DFT results

AgZn2AlS4 (I-42m) was studied in r2SCAN meta-GGA, where its number of 4d electrons per silver atom in filled states equals 9.8, its mean energy of the filled silver 4d states measured from the valence band edge equals -2.58 eV, its number of 3d electrons per zinc atom in filled states equals 10, its mean energy of the filled zinc 3d states measured from the valence band edge equals -6.36 eV, its number of 3p electrons per aluminum atom in filled states equals 1.6 and its number of 3p electrons per sulfur atom in filled states equals 5.0.

Within r2SCAN meta-GGA, HfCuAuAl (F-43m) is found to have a shear modulus of 32.8 GPa, a Young's modulus of 91.8 GPa, a Poisson's ratio (μ) of 0.40, a theoretical density of 11.9 g/cm3, an inverse volume compressibility of 154 GPa and a universal anisotropy factor AU of 2.0.

Within r2SCAN meta-GGA, GdGaGe2O7 (P21/c) is found to have a magnetization of 0.61 T.

Within r2SCAN meta-GGA, ScZr2 (C2/c) is found to have a Sc 3d partial density of states at the Fermi level per eV per Sc atom of 0.85 and a Zr 4d partial density of states at the Fermi level per eV per Zr atom of 0.81.

Within r2SCAN meta-GGA, CaRu2GaC (Cmcm) is found to have an electronic density of states at the Fermi level N(EF) of 0.64 per eV per atom.

Within r2SCAN meta-GGA, HfIrPt (Cmcm) is found to have a Hf 5d partial density of states at the Fermi level per eV per Hf atom of 0.35, an Ir 5d partial density of states at the Fermi level per eV per Ir atom of 0.50 and a Pt 5d partial density of states at the Fermi level per eV per Pt atom of 0.16.

Y3Fe2Ga3O12 (Ia-3d) was studied in r²SCAN+U shifted to the HSE06 gap, where its long-wavelength index of refraction equals 1.97, its electronic part of the relative permittivity (εel) equals 3.87, its 589 nm refractive index equals 2.01, its constringence equals 31, its energy at which direct absorption first reaches 1 per micrometre equals 4.17 eV and its computed optical absorption onset relative to Eg equals 0.11 eV.

La3Sb3N (C2/m) was studied in HSE06 hybrid DFT, where its computed E_gap with SO coupling equals 0.00 eV.